PET-OMat-S (machine-learned potential) predicts that ZrMoPt4Si6 (space group Pm) (uniaxial strain ∥ [001]: -0.75%) has a volume of 15.6 Å³/atom.

MACE-MPA-0+D3(BJ) (machine-learned potential) gives ZrTiO4 (space group C2/m) (uniaxial strain ∥ [010]: +2.4%) a volume of 13.8 Å³/atom.

GGA-PBEsol predicts that MgCd3Sn2O6 (space group P3m1) (keeping the MgCd3Zn2O6 lattice) has a density of states within about 0.4 eV of the Fermi level of 0.158 states/eV per atom.

GGA-PBE gives SrNi2P4 (space group Fddd) a volume of 17.0 Å³/atom.